When Cd$_2$Cu$_4$Si$_2$Te$_3$Se$_5$ in Cm, No. 8 is calculated with PBEsol, the ΔH$_{mix}$ relative to Cu$_2$CdSiTe$_4$ (Aem2) and Cu$_2$CdSiSe$_4$ (Aem2) is 12.97 meV per atom.